Simulation summary

Formula, Symmetry, System, Method, Average surface stress (fxx + fyy)/2 (positive in tension) [N/m]
ThCr2Si2-type BaRu2As2, I4/mmm, "(001) surface, ending in half a plane of Ba over As", r²SCAN, 0.6
UFe3B2, P6/mmm, "(11-20) surface, ending in half a plane of Fe over UFeB2", r²SCAN, 1.2
rhombohedral Cu₃MgFe₂O₈(112̄0), No. 166, "outermost layer a half-occupied layer of Cu₂O₄, subsurface CuMgFe₂O₄", r²SCAN, 0.9
tetragonal TaMo₂B₂(201), No. 127, "outermost layer B, subsurface Mo", r²SCAN, 4.0
hexagonal LaPt₂B(0001), No. 180, "outermost layer a half-occupied layer of B, subsurface LaPt₂", r²SCAN, 0.4
orthorhombic CuS(100), No. 63, "outermost layer CuS, subsurface CuS", r²SCAN, 0.1
hexagonal NiGe(0001), No. 194, "outermost layer a half-occupied layer of Ge, subsurface Ni", r²SCAN, 3.1
monoclinic Ta₂PtSe₇(401), No. 12, "outermost layer a half-occupied layer of Se, subsurface a half-occupied layer of Se, Se, a half-occupied layer of Se, a half-occupied layer of Se and Ta₄Pt₂", r2SCAN+rVV10, 0.1